Computed values

crystal  system  method  remark  EB(Si 2p) − ⟨EB⟩(Si 2p inside defect-free 4H-SiC) [eV]
SiO2 film on (11-20)-oriented 4H-SiC  Si atom (bonded to 3 C at 1.82 to 1.84 Å; 2.1 Å from the defect's centre; 6.9 Å into the 4H-SiC from the interface) at a C vacancy (charge +2; 6.9 Å into the 4H-SiC from the interface) in a stack  r2SCAN ΔSCF on HSE06 geometries  atoms' shifts narrowly missed their lab check; one small model of the interface; the frozen core made Si's shifts 12% too large in test molecules  0.96